Relaxed structures from a DFT study of an S vacancy near the interface of amorphous HfO2 on monolayer MoS2

They can include metastable forms and reference structures, such as a clean host or a free molecule. Learned potentials proposed many of the starting structures, and made any amorphous part.

A periodic cell (H16Hf92Mo32O192S63, charge -1, net moment 1 μB), relaxed in HSE06+D3(BJ):
395
Lattice="12.6898 10.9897 0 -12.6898 10.9897 0 0 0 19.6023" pbc="T T T"
S 1.254 1.37 1.498
S -0.3 4.113 1.543
S 2.88 4.105 1.538
S -5.073 6.87 1.531
S -1.884 6.857 1.526
S 1.298 6.855 1.544
S 7.614 6.862 1.534
S -9.812 9.615 1.495
S -6.654 9.616 1.522
S -0.278 9.622 1.532
S -8.248 12.351 1.48
S -5.042 12.362 1.472
S -6.676 15.099 1.508
S -3.449 15.102 1.537
S -1.874 17.847 1.523
S 1.296 17.852 1.536
S -0.287 20.618 1.52
S -3.469 4.111 1.557
S 4.437 6.871 1.577
S -3.47 9.637 1.552
S 2.883 9.62 1.562
S 6.03 9.617 1.579
S 9.212 9.633 1.563
S -1.865 12.37 1.57
S 1.292 12.355 1.574
S 4.444 12.359 1.575
S 7.615 12.36 1.553
S 10.8 12.372 1.573
S -0.28 15.099 1.556
S 2.867 15.097 1.584
S 6.029 15.102 1.556
S 4.437 17.87 1.567
Mo -9.844 11.48 2.99
Mo -6.634 11.495 2.984
Mo -8.229 14.131 3.027
Mo -5.074 14.185 3.033
Mo -0.293 0.454 3.081
Mo -1.882 3.214 3.101
Mo 1.295 3.186 3.074
Mo -0.295 5.946 3.072
Mo 2.875 5.926 3.091
Mo 6.035 5.93 3.072
Mo -6.651 5.959 3.08
Mo -3.485 5.959 3.067
Mo -8.237 8.728 3.072
Mo -5.077 8.707 3.057
Mo -1.871 8.694 3.052
Mo 1.294 8.684 3.078
Mo 4.455 8.693 3.111
Mo 7.618 8.683 3.082
Mo -0.295 11.432 3.101
Mo 2.866 11.441 3.117
Mo 6.036 11.445 3.108
Mo -3.49 11.466 3.069
Mo 9.204 11.455 3.094
Mo -1.876 14.204 3.098
Mo 1.286 14.186 3.119
Mo 4.457 14.191 3.111
Mo 7.623 14.197 3.084
Mo -3.478 16.94 3.058
Mo -0.288 16.943 3.075
Mo 2.87 16.944 3.096
Mo -1.866 19.683 3.05
Mo 1.299 19.696 3.051
S 1.332 1.366 4.596
S 2.915 4.034 4.607
S -3.482 4.139 4.621
S -0.279 4.128 4.614
S 1.293 6.845 4.621
S 4.465 6.838 4.628
S 7.626 6.844 4.605
S -5.069 6.89 4.604
S -1.898 6.868 4.588
S -3.48 9.601 4.561
S -0.292 9.581 4.598
S 2.862 9.594 4.641
S 6.051 9.602 4.646
S 9.227 9.582 4.576
S -9.802 9.69 4.578
S -6.671 9.702 4.581
S 1.267 12.343 4.644
S -5.131 12.389 4.59
S -1.917 12.36 4.625
S 7.62 12.373 4.634
S 10.798 12.359 4.629
S -6.669 15.032 4.582
S -3.5 15.113 4.595
S -0.299 15.134 4.632
S 2.881 15.119 4.65
S 6.05 15.125 4.625
S -1.894 17.856 4.585
S 1.295 17.879 4.615
S 4.463 17.884 4.615
S -0.275 20.586 4.582
S 4.455 12.359 4.651
H -3.674 10.129 6.658
H 9.027 10.125 6.666
H -1.391 7.447 6.9
H -1.391 18.432 6.899
H -3.691 3.41 7.13
H -3.695 14.397 7.126
O -10.211 13.035 7.227
O 2.475 13.038 7.226
O -0.644 2.585 7.346
O -0.546 7.531 7.349
O -0.801 10.679 7.263
O 11.887 10.677 7.262
O -3.546 10.785 7.348
O 9.142 10.79 7.35
O -0.643 13.571 7.342
O -0.546 18.517 7.349
H 6.286 5.444 7.442
H 6.284 16.429 7.444
Hf -1.981 12.194 7.525
Hf 10.714 12.194 7.528
O 1.585 4.778 7.616
O -5.979 6.301 7.563
O 6.709 6.307 7.563
O 1.582 15.764 7.618
O 3.621 6.635 7.653
O 3.621 17.616 7.652
O -8.399 9.809 7.824
O 4.29 9.816 7.824
O -7.374 14.89 7.808
O 5.315 14.883 7.806
O -3.754 13.817 7.899
O 8.935 13.817 7.901
O -10.801 9.79 7.955
O 1.889 9.797 7.959
O -7.533 12.092 8.25
Hf 1.032 2.868 8.329
Hf 3.582 4.745 8.288
O -1.693 5.024 8.334
Hf -9.612 11.516 8.306
Hf 3.079 11.522 8.315
O 5.157 12.093 8.258
Hf 1.026 13.858 8.334
Hf 3.581 15.727 8.287
O -1.692 16.011 8.335
Hf -0.047 9.303 8.395
Hf -0.046 20.29 8.392
O -5.142 8.993 8.485
O 7.548 8.996 8.485
Hf 0.087 5.837 8.558
Hf -9.456 8.239 8.626
Hf 3.232 8.246 8.628
Hf 0.086 16.826 8.56
Hf -6.115 13.593 8.653
Hf 6.578 13.593 8.659
Hf -6.726 10.233 8.837
Hf 5.963 10.233 8.843
O 1.273 7.536 9.057
O 1.273 18.523 9.058
O -5.205 11.672 9.244
O 7.484 11.672 9.247
O 1.045 1.13 9.296
Hf -5.499 7.065 9.26
Hf 7.193 7.067 9.26
O 1.046 12.12 9.299
O -3.599 6.437 9.435
O -1.992 8.852 9.402
Hf -3.596 10.068 9.395
Hf 9.094 10.069 9.397
O -2.243 11.718 9.427
O 10.448 11.717 9.43
O -3.599 17.426 9.433
O -1.994 19.84 9.402
O 2.949 3.226 9.589
Hf -3.084 4.414 9.598
O -7.406 8.093 9.568
O 5.285 8.101 9.569
O 2.95 14.208 9.59
O -5.209 15.374 9.565
Hf -3.084 15.403 9.598
O 7.48 15.374 9.567
O 0.54 4.268 9.876
O 0.541 15.256 9.879
O 3.707 5.547 10.179
O 3.707 16.531 10.178
O 0.43 9.724 10.35
O -9.532 11.173 10.315
O 3.159 11.173 10.32
O 0.428 20.714 10.347
O -0.493 6.557 10.446
O -0.492 17.546 10.447
O -6.743 13.533 10.522
O 5.947 13.533 10.526
O -1.594 3.202 10.583
O -1.593 14.191 10.583
O 3.047 8.299 10.747
O 3.047 19.285 10.745
O -4.242 8.546 10.85
O 8.446 8.546 10.85
O -6.91 10.577 10.771
O 5.781 10.578 10.776
Hf -2.476 7.358 10.931
Hf -2.477 18.348 10.93
O -4.143 13.633 11.026
O 8.546 13.633 11.028
O -6.209 6.223 11.077
O 6.481 6.224 11.075
Hf 0.867 7.961 11.17
Hf -11.523 11.521 11.183
Hf 1.166 11.52 11.187
Hf 0.867 18.953 11.169
Hf 4.61 6.991 11.286
O -3.819 10.934 11.306
O 8.87 10.934 11.308
Hf -2.389 12.561 11.313
Hf 10.301 12.562 11.314
Hf 4.609 17.977 11.287
O -2.429 5.352 11.368
Hf -5.591 12.057 11.421
Hf 7.1 12.058 11.426
O -2.429 16.342 11.368
Hf 2.962 3.994 11.463
Hf 2.962 14.98 11.463
Hf -0.49 4.68 11.624
Hf -5.84 15.149 11.556
Hf 6.849 15.151 11.559
Hf -0.491 15.669 11.627
Hf -8.655 10.206 11.853
Hf 4.035 10.206 11.859
O 1.513 5.406 11.965
O 1.514 16.391 11.967
O 1.802 2.301 12.096
O -1.049 8.27 12.118
O 1.802 13.289 12.099
O -1.051 19.26 12.118
O -0.644 0.775 12.186
O -0.644 11.764 12.186
O -7.791 15.224 12.298
O 4.898 15.227 12.299
O -7.477 8.608 12.483
O 5.213 8.609 12.488
O -10.621 10.242 12.476
O 2.07 10.245 12.48
Hf -4.414 9.309 12.759
Hf 8.274 9.308 12.76
O -4.491 4.688 13.037
O -3.401 7.408 12.988
O 1.524 7.884 13.02
O -8.136 11.626 13.041
O 4.554 11.628 13.044
O -5.818 13.422 13.041
O 6.871 13.423 13.044
O -4.492 15.677 13.036
O -3.403 18.397 12.988
O 1.523 18.871 13.019
O 3.771 6.542 13.128
O 3.772 17.532 13.133
O -5.552 10.88 13.17
O 7.138 10.881 13.174
O -2.87 12.692 13.295
O 9.819 12.692 13.296
O -0.367 3.594 13.36
O -0.367 14.582 13.361
O -2.722 9.843 13.517
O 9.966 9.841 13.517
O 2.798 4.03 13.686
O -0.481 6.166 13.653
O 2.799 15.017 13.686
O -0.483 17.153 13.652
Hf 1.797 6.077 13.978
Hf -1.621 7.957 14.05
Hf 1.797 17.065 13.979
Hf -1.622 18.946 14.048
Hf 1.332 2.605 14.134
Hf -1.492 11.358 14.125
Hf 11.197 11.357 14.125
Hf 1.334 13.594 14.137
O -6.651 5.97 14.194
O 6.04 5.968 14.191
Hf 5.031 7.75 14.328
Hf -7.654 7.755 14.326
Hf -4.135 14.019 14.28
Hf 8.555 14.02 14.281
Hf 4.655 4.484 14.444
Hf -4.616 6.301 14.399
O -5.492 8.326 14.383
O 7.196 8.327 14.386
Hf 1.615 9.455 14.375
Hf -6.773 11.895 14.439
Hf 5.916 11.896 14.442
Hf 4.655 15.475 14.447
Hf -4.616 17.29 14.398
Hf 1.613 20.443 14.372
O -0.418 9.602 14.521
O -0.42 20.59 14.521
O -10.979 11.529 14.656
O 1.715 11.53 14.661
O -9.124 9.102 14.828
O 3.569 9.105 14.83
O -2.668 6.195 15.132
O -7.883 13.505 15.133
O 4.808 13.505 15.137
O -2.668 17.185 15.132
Hf -1.102 4.796 15.169
Hf -1.102 15.785 15.17
O -0.231 1.766 15.331
O 0.955 4.567 15.314
O -0.228 12.756 15.335
O 0.954 15.554 15.315
O -2.482 3.289 15.445
O 1.358 7.543 15.364
O -2.481 14.277 15.446
O 1.355 18.53 15.363
O -4.853 4.55 15.511
O 3.456 5.854 15.462
O -5.145 12.791 15.533
O 7.544 12.793 15.535
O -4.852 15.54 15.509
O 3.45 16.834 15.468
O -6.969 10.31 15.645
O 5.721 10.318 15.657
O -2.481 11.535 15.799
O 10.207 11.534 15.799
O -2.704 8.718 15.87
O 9.981 8.718 15.87
O 2.274 2.593 16.094
O 2.277 13.584 16.099
O -0.679 6.529 16.44
O -7.437 7.819 16.353
O 5.254 7.823 16.355
O -0.68 17.516 16.442
O -4.823 6.96 16.476
O 7.866 6.959 16.476
Hf -5.616 8.918 16.577
Hf 7.076 8.917 16.579
O -11.032 9.679 16.628
O 1.661 9.68 16.631
O -7.385 15.519 16.584
O 5.304 15.517 16.587
Hf -11.394 11.712 16.7
Hf 1.299 11.713 16.704
Hf -8.788 9.514 16.835
Hf 3.905 9.516 16.839
Hf -1.444 2.092 17.022
Hf -1.442 13.08 17.025
O -0.834 4.078 17.145
Hf -2.485 7.129 17.114
O -4.592 10.53 17.145
Hf -8.444 13.444 17.089
Hf 4.248 13.448 17.093
O -0.833 15.065 17.147
Hf -2.487 18.119 17.113
Hf 0.848 7.728 17.24
O 8.097 10.532 17.15
Hf 0.848 18.716 17.24
Hf 1.241 3.985 17.281
Hf -5.467 5.086 17.327
Hf -2.404 10.196 17.34
Hf 10.284 10.196 17.339
O -9.337 11.524 17.28
O 3.354 11.526 17.289
Hf 1.242 14.974 17.284
Hf -5.468 16.075 17.326
Hf 3.818 5.991 17.44
O -0.596 11.123 17.397
O 12.091 11.124 17.396
Hf 3.818 16.98 17.442
Hf -4.924 12.549 17.504
Hf 7.764 12.551 17.503
O 1.656 5.922 17.838
O 3.074 7.918 17.789
O 1.655 16.91 17.84
O 3.071 18.906 17.783
O -1.038 8.47 17.923
O -6.871 12.563 17.895
O 5.817 12.566 17.911
O -1.041 19.461 17.919
O 0.564 2.214 17.99
O 3.266 4 18.023
O 0.568 13.203 17.998
O 3.266 14.988 18.034
O -7.036 9.473 18.118
O 5.657 9.47 18.131
O -4.85 14.434 18.121
O 7.835 14.434 18.128
O -3.502 5.668 18.214
O -2.924 12.266 18.173
O 9.762 12.272 18.172
O -3.505 16.661 18.216
O -3.667 8.536 18.258
O 9.02 8.536 18.259
O -7.007 6.081 18.51
O 5.68 6.085 18.508
H -6.859 10.341 18.5
H 5.837 10.343 18.501
H -3.134 4.893 18.646
H -3.139 15.89 18.656
H -6.849 6.803 19.122
H 5.839 6.812 19.114
H -3.762 8.442 19.207
H 8.922 8.432 19.207

A periodic cell (H16Hf92Mo32O192S63, charge -2, net moment 2 μB), relaxed in HSE06+D3(BJ):
395
Lattice="12.6898 10.9897 0 -12.6898 10.9897 0 0 0 19.6023" pbc="T T T"
S 1.233 1.39 1.508
S -0.338 4.125 1.546
S 2.808 4.133 1.513
S -5.099 6.873 1.528
S -1.92 6.869 1.528
S 1.254 6.875 1.533
S 7.609 6.883 1.525
S -9.836 9.613 1.483
S -6.681 9.61 1.51
S -0.315 9.637 1.531
S -8.273 12.376 1.459
S -5.07 12.383 1.477
S -6.654 15.129 1.483
S -3.46 15.117 1.538
S -1.889 17.86 1.523
S 1.274 17.857 1.532
S -0.305 20.634 1.521
S -3.495 4.12 1.562
S 4.411 6.886 1.559
S -3.505 9.649 1.55
S 2.852 9.632 1.552
S 6.011 9.63 1.571
S 9.198 9.649 1.562
S -1.896 12.384 1.575
S 1.26 12.362 1.573
S 4.419 12.363 1.569
S 7.597 12.367 1.553
S 10.782 12.386 1.582
S -0.303 15.107 1.558
S 2.841 15.096 1.578
S 6.006 15.101 1.552
S 4.411 17.861 1.554
Mo -9.845 11.46 2.978
Mo -6.683 11.47 2.969
Mo -8.254 14.201 2.967
Mo -5.084 14.208 3.034
Mo 1.283 19.7 3.046
Mo -0.31 0.465 3.084
Mo -1.912 3.229 3.109
Mo 1.255 3.206 3.076
Mo 2.837 5.945 3.069
Mo 6.022 5.95 3.051
Mo -6.679 5.957 3.073
Mo -3.516 5.967 3.07
Mo -0.331 5.962 3.071
Mo -8.262 8.718 3.058
Mo -5.111 8.71 3.053
Mo -1.907 8.707 3.051
Mo 1.261 8.698 3.071
Mo 4.43 8.706 3.096
Mo 7.601 8.698 3.075
Mo -0.326 11.443 3.103
Mo 2.839 11.448 3.111
Mo -3.522 11.477 3.067
Mo 6.014 11.452 3.103
Mo 9.184 11.466 3.097
Mo -1.897 14.218 3.102
Mo 1.262 14.191 3.118
Mo 4.432 14.193 3.106
Mo 7.598 14.202 3.085
Mo 2.847 16.942 3.088
Mo -3.492 16.955 3.057
Mo -0.306 16.952 3.074
Mo -1.882 19.695 3.05
S 1.332 1.368 4.585
S -3.514 4.149 4.628
S -0.31 4.147 4.619
S 2.899 4.06 4.586
S 4.438 6.846 4.602
S -5.104 6.897 4.601
S -1.93 6.883 4.59
S 1.267 6.859 4.611
S 7.604 6.858 4.596
S -3.52 9.612 4.558
S -0.323 9.59 4.595
S 2.837 9.6 4.63
S 6.025 9.608 4.636
S 9.208 9.591 4.575
S -9.809 9.687 4.577
S -6.713 9.699 4.581
S 1.243 12.349 4.641
S -5.182 12.391 4.575
S -1.951 12.37 4.63
S 4.43 12.362 4.645
S 7.595 12.378 4.635
S 10.779 12.37 4.637
S -6.7 15.058 4.561
S -3.518 15.129 4.6
S -0.317 15.145 4.634
S 2.859 15.123 4.645
S 6.022 15.129 4.621
S -1.91 17.869 4.586
S 1.28 17.886 4.611
S 4.437 17.882 4.605
S -0.287 20.595 4.579
H -3.69 10.138 6.648
H 9.02 10.128 6.658
H -1.356 7.451 6.856
H -1.349 18.436 6.851
H -3.705 3.41 7.125
H -3.705 14.396 7.118
O -10.202 13.047 7.24
O 2.481 13.041 7.233
O -0.534 7.534 7.349
O -0.789 10.688 7.271
O 11.894 10.683 7.271
O -0.531 18.52 7.349
O -0.647 2.59 7.36
H 6.289 5.449 7.424
O -3.536 10.776 7.351
O 9.146 10.782 7.351
O -0.643 13.576 7.355
H 6.287 16.429 7.441
Hf -1.979 12.195 7.51
Hf 10.714 12.196 7.513
O 1.584 4.78 7.622
O -5.978 6.3 7.571
O 6.712 6.308 7.566
O 1.587 15.765 7.624
O 3.627 6.632 7.659
O 3.627 17.615 7.66
O -8.395 9.811 7.83
O 4.295 9.815 7.827
O -7.368 14.89 7.817
O 5.32 14.882 7.81
O -3.758 13.823 7.898
O 8.926 13.822 7.9
O -10.796 9.793 7.963
O 1.895 9.797 7.964
Hf 1.033 2.87 8.332
Hf 3.584 4.74 8.282
O -1.691 5.025 8.339
Hf -9.606 11.52 8.306
Hf 3.085 11.522 8.315
O -7.527 12.093 8.256
O 5.162 12.093 8.26
Hf 1.03 13.859 8.337
Hf 3.586 15.727 8.288
O -1.685 16.013 8.338
Hf -0.042 9.304 8.395
Hf -0.04 20.293 8.392
O -5.138 8.992 8.489
O 7.552 8.994 8.488
Hf 0.089 5.839 8.557
Hf -9.451 8.242 8.627
Hf 3.237 8.244 8.629
Hf -6.108 13.595 8.65
Hf 0.092 16.829 8.559
Hf 6.585 13.593 8.657
Hf -6.72 10.235 8.836
Hf 5.969 10.232 8.842
O 1.278 7.535 9.062
O 1.28 18.523 9.063
O -5.199 11.671 9.245
O 7.488 11.671 9.247
O 1.051 1.132 9.3
Hf -5.495 7.066 9.263
Hf 7.197 7.064 9.26
O 1.054 12.121 9.302
O -3.595 6.437 9.438
O -1.985 8.854 9.407
Hf -3.59 10.069 9.391
Hf 9.1 10.069 9.393
O -2.246 11.725 9.419
O 10.443 11.724 9.422
O -3.592 17.428 9.433
O -1.987 19.843 9.406
O 2.953 3.229 9.596
Hf -3.081 4.414 9.599
O -7.401 8.093 9.572
O 5.291 8.1 9.571
O 2.956 14.21 9.595
O -5.203 15.378 9.569
Hf -3.079 15.403 9.596
O 7.483 15.376 9.571
O 0.544 4.271 9.881
O 0.548 15.259 9.883
O 3.712 5.548 10.178
O 3.713 16.531 10.182
O -9.525 11.176 10.317
O 3.167 11.174 10.321
O 0.434 20.715 10.349
O -0.489 6.558 10.447
O 0.437 9.724 10.352
O -0.487 17.547 10.448
O -6.733 13.533 10.522
O 5.953 13.532 10.526
O -1.59 3.204 10.586
O -1.587 14.193 10.584
O 3.053 8.3 10.749
O 3.052 19.288 10.747
O -6.903 10.578 10.771
O 5.787 10.577 10.777
Hf -2.471 7.36 10.931
O -4.237 8.547 10.852
O 8.452 8.546 10.852
Hf -2.471 18.349 10.93
O -4.136 13.633 11.025
O 8.551 13.632 11.025
O -6.204 6.224 11.082
O 6.487 6.224 11.078
Hf 0.872 7.961 11.171
Hf -11.515 11.523 11.184
Hf 1.174 11.52 11.188
Hf 0.872 18.954 11.17
Hf 4.616 6.99 11.285
O -3.813 10.934 11.306
O 8.876 10.933 11.307
Hf -2.384 12.56 11.307
Hf 10.306 12.56 11.308
Hf 4.614 17.979 11.288
O -2.425 5.354 11.37
Hf -5.584 12.057 11.421
Hf 7.106 12.057 11.424
O -2.425 16.343 11.368
Hf 2.967 3.999 11.463
Hf 2.966 14.983 11.465
Hf -0.486 4.682 11.624
Hf -5.834 15.149 11.557
Hf 6.853 15.15 11.56
Hf -0.486 15.671 11.627
Hf -8.648 10.208 11.854
Hf 4.042 10.205 11.859
O 1.517 5.41 11.967
O 1.519 16.395 11.969
O 1.809 2.303 12.099
O -1.043 8.27 12.12
O 1.808 13.29 12.101
O -1.045 19.26 12.119
O -0.639 0.776 12.183
O -0.639 11.765 12.183
O -7.785 15.224 12.298
O 4.903 15.225 12.3
O -7.471 8.611 12.483
O 5.219 8.608 12.489
O -10.614 10.243 12.477
O 2.077 10.246 12.482
Hf -4.408 9.309 12.759
Hf 8.279 9.307 12.76
O -4.485 4.688 13.036
O -3.395 7.409 12.989
O 1.53 7.886 13.022
O -8.127 11.625 13.043
O 4.561 11.627 13.044
O -5.81 13.422 13.043
O 6.878 13.423 13.044
O -4.484 15.676 13.036
O -3.397 18.398 12.989
O 1.529 18.873 13.021
O 3.775 6.542 13.125
O 3.778 17.533 13.134
O -5.545 10.881 13.171
O 7.145 10.882 13.174
O -2.863 12.694 13.292
O 9.825 12.693 13.292
O -0.359 3.598 13.361
O -0.36 14.585 13.361
O -2.716 9.844 13.516
O 9.971 9.842 13.515
O 2.803 4.034 13.688
O -0.475 6.169 13.657
O 2.804 15.02 13.687
O -0.477 17.156 13.656
Hf 1.803 6.08 13.98
Hf 1.802 17.068 13.981
Hf 1.338 2.607 14.135
Hf -1.616 7.959 14.052
Hf -1.487 11.361 14.123
Hf 11.202 11.36 14.123
Hf 1.339 13.597 14.137
Hf -1.617 18.948 14.05
O -6.644 5.97 14.193
O 6.046 5.969 14.186
Hf 5.036 7.748 14.329
Hf -7.647 7.757 14.327
Hf -4.129 14.018 14.283
Hf 8.561 14.02 14.28
Hf 4.661 4.486 14.446
Hf -4.609 6.301 14.399
O -5.485 8.324 14.383
O 7.201 8.326 14.386
Hf 1.62 9.456 14.377
Hf -6.764 11.895 14.443
Hf 5.923 11.896 14.442
Hf 4.66 15.478 14.449
Hf -4.61 17.29 14.398
Hf 1.619 20.444 14.374
O -0.413 9.605 14.518
O -0.415 20.593 14.517
O -10.973 11.53 14.656
O 1.721 11.533 14.66
O -9.118 9.101 14.829
O 3.574 9.105 14.83
O -2.662 6.195 15.133
O -7.879 13.504 15.132
O 4.812 13.505 15.134
O -2.661 17.186 15.133
Hf -1.096 4.798 15.171
Hf -1.097 15.786 15.173
O -0.227 1.767 15.328
O 0.962 4.571 15.317
O -0.223 12.758 15.333
O 0.96 15.556 15.316
O -2.475 3.289 15.443
O 1.36 7.545 15.366
O -2.474 14.278 15.445
O 1.356 18.532 15.365
O -4.848 4.55 15.509
O 3.466 5.864 15.46
O -5.137 12.79 15.537
O 7.55 12.794 15.535
O -4.847 15.541 15.507
O 3.455 16.836 15.469
O -6.963 10.306 15.644
O 5.726 10.317 15.654
O -2.474 11.535 15.796
O 10.212 11.534 15.795
O -2.698 8.716 15.867
O 9.989 8.718 15.868
O 2.277 2.594 16.094
O 2.282 13.586 16.098
O -0.674 6.529 16.445
O -7.431 7.817 16.352
O 5.259 7.824 16.355
O -0.675 17.513 16.449
O -4.815 6.957 16.475
O 7.873 6.957 16.474
Hf -5.607 8.914 16.583
Hf 7.08 8.914 16.585
O -11.027 9.68 16.628
O 1.666 9.682 16.63
O -7.377 15.524 16.574
O 5.31 15.517 16.582
Hf -11.388 11.713 16.7
Hf 1.304 11.715 16.703
Hf -8.78 9.515 16.836
Hf 3.911 9.518 16.839
Hf -1.437 2.092 17.021
Hf -1.437 13.08 17.025
O -0.829 4.079 17.144
Hf -2.48 7.131 17.117
O -4.584 10.53 17.136
O 8.101 10.532 17.142
Hf -8.439 13.446 17.089
Hf 4.254 13.45 17.092
O -0.827 15.064 17.146
Hf -2.481 18.12 17.116
Hf 0.854 7.73 17.244
Hf 0.854 18.718 17.244
Hf 1.248 3.987 17.285
Hf -5.459 5.085 17.329
Hf -2.399 10.198 17.339
Hf 10.29 10.197 17.338
O -9.33 11.525 17.272
O 3.36 11.528 17.286
Hf 1.248 14.976 17.286
Hf -5.459 16.074 17.328
Hf 3.826 5.995 17.442
O -0.589 11.123 17.391
O 12.096 11.123 17.389
Hf 3.825 16.983 17.445
Hf -4.919 12.546 17.512
Hf 7.769 12.549 17.504
O 1.663 5.925 17.834
O 3.077 7.922 17.785
O 1.662 16.911 17.839
O 3.075 18.906 17.777
O -1.036 8.474 17.92
O -6.866 12.57 17.886
O 5.821 12.565 17.906
O -1.037 19.465 17.916
O 0.567 2.214 17.984
O 3.273 4.006 18.012
O 0.574 13.203 17.995
O 3.273 14.989 18.031
O -7.028 9.459 18.115
O 5.66 9.476 18.127
O -4.828 14.432 18.106
O 7.842 14.431 18.123
O -3.497 5.665 18.211
O -2.914 12.257 18.169
O 9.767 12.269 18.167
O -3.501 16.665 18.216
O -3.667 8.538 18.254
O 9.022 8.539 18.256
O -6.999 6.073 18.506
O 5.687 6.076 18.499
H -6.851 10.301 18.548
H 5.838 10.345 18.506
H -3.133 4.906 18.67
H -3.142 15.908 18.686
H 5.835 6.719 19.196
H -6.845 6.753 19.165
H 8.919 8.44 19.204
H -3.764 8.469 19.206
